AuSbSSe (Amm2), 2 GPa / PBE / mean atomic volume: 22 A^3/atom
In4TeSe2S, two-dimensional structure / r2SCAN / m_e*: 0.21 m_e
cubic RbZnF3, +1% equibiaxial strain in (110) / PBEsol / m_e*: 0.42 m_e
Nb3W3C2N4 (Cm), +2.25% (001) biaxial strain, out-of-plane dimension fixed / r2SCAN (remark: doubtful) / elastic strain energy: 26.60 meV atom⁻¹
beta-NaS, 6 GPa / PBE (remark: doubtful) / direction-averaged hole mass m_h (harmonic mean): 0.875 m_e
Co-Ag compound CoAg (P-6m2), -3.6% [1-100] uniaxial strain, lateral dimensions fixed / WC / density of electronic states g(E) within roughly 0.2 eV on either side of the Fermi level: 1.138 states/eV per atom / Fermi velocity averaged over the Fermi surface: 3.008 10⁵ m/s / spin polarisation in the vicinity of the Fermi level: -74.84 % / highest spin moment of any atom: 1.720 Bohr magnetons
Cu2BiSbS4 (P21/m), +2.4% uniaxial strain along [010] / PBE / mean atomic volume: 22 A^3/atom
MgZnSSe (P3m1) / WC / computed direct band gap: 1.581 eV
MoTaSi2 (R-3m) / r2SCAN / computed energy band gap: 0.0 eV
scandium zinc germanide (ScZnGe) (P-62m) / vdW-DF-C09 / E_f: -0.6 eV per atom
MgCdPb2O4 (I4mm), +0.8% biaxial strain in the (001) plane / optB88-vdW / computed energy band gap: 0.3 eV
Hf-Zr-Ni-Sn compound HfZrNi2Sn2 (R3m) / PBE / computed energy band gap: 0.5 eV